[r2SCAN] cubic Ti2TcIr (space group Fm-3m): shear elastic modulus = 125 GPa, modulus of elasticity in tension = 320 GPa
[r2SCAN] monoclinic Co4Ni (space group P21/m): shear elastic modulus = 101 GPa, modulus of elasticity in tension = 263 GPa
[r2SCAN+rVV10] rhombohedral Ti3Nb3CdGa (space group R3): shear elastic modulus = 55 GPa, modulus of elasticity in tension = 147 GPa
[r2SCAN+U] orthorhombic CuMnSiO4 (space group F222): shear elastic modulus = 58 GPa, modulus of elasticity in tension = 151 GPa
[r2SCAN+U] rhombohedral Sc3WO6 (space group R3): shear elastic modulus = 68 GPa, modulus of elasticity in tension = 180 GPa
[r2SCAN] Ni3Mo8N12 (space group R-3): shear elastic modulus = 180 GPa, modulus of elasticity in tension = 451 GPa
[r2SCAN] rhombohedral MgNiFeRuO6 (space group R3): shear elastic modulus = 87 GPa, modulus of elasticity in tension = 226 GPa
[r2SCAN] orthorhombic CaMn3O4 (space group Pmn21): shear elastic modulus = 20 GPa, modulus of elasticity in tension = 57 GPa
[r2SCAN] tetragonal ordered ZnTe0.75Se0.25 (space group I-42m): shear elastic modulus = 26 GPa, modulus of elasticity in tension = 68 GPa
[r2SCAN+U] CrTc2O2F7 (space group C2/c): shear elastic modulus = 43 GPa, modulus of elasticity in tension = 95 GPa
[r2SCAN] tetragonal Co4Ni7Zn (space group P4/mmm): shear elastic modulus = 77 GPa, modulus of elasticity in tension = 206 GPa
[r2SCAN] trigonal Sc7Nb2B6O6 (space group P-3m1): shear elastic modulus = 148 GPa, modulus of elasticity in tension = 362 GPa
[r2SCAN] rhombohedral Ba4TiIr2O12 (space group R-3m): shear elastic modulus = 65 GPa, modulus of elasticity in tension = 165 GPa
[r2SCAN] orthorhombic CaBe4CN2 (space group Amm2): shear elastic modulus = 74 GPa, modulus of elasticity in tension = 192 GPa
[r2SCAN] monoclinic Ca5Fe6O14 (space group Cm): shear elastic modulus = 34 GPa, modulus of elasticity in tension = 89 GPa
[r2SCAN] monoclinic Ti2Mn3Al (space group C2/m): shear elastic modulus = 84 GPa, modulus of elasticity in tension = 181 GPa
[r2SCAN+U] rhombohedral MgCrF6 (space group R-3): shear elastic modulus = 36 GPa, modulus of elasticity in tension = 76 GPa
[r2SCAN+U] monoclinic Ti2VO5 (space group Cc): shear elastic modulus = 84 GPa, modulus of elasticity in tension = 218 GPa
[r2SCAN] orthorhombic MnFe4C3 (space group Cmcm): shear elastic modulus = 83 GPa, modulus of elasticity in tension = 215 GPa
[r2SCAN] VCoB (space group Pnma): shear elastic modulus = 160 GPa, modulus of elasticity in tension = 405 GPa
[r2SCAN] K3Na2Sr3Nb4Mo4O24 (space group P-43m): shear elastic modulus = 108 GPa, modulus of elasticity in tension = 274 GPa
[r2SCAN] orthorhombic Li2BeC3 (space group Pmma): shear elastic modulus = 95 GPa, modulus of elasticity in tension = 229 GPa
[r2SCAN] orthorhombic Ti5W (space group Cmmm): shear elastic modulus = 23 GPa, modulus of elasticity in tension = 66 GPa
[PBEsol] rhombohedral Mn2AlC (space group R-3m): shear elastic modulus = 97 GPa, modulus of elasticity in tension = 242 GPa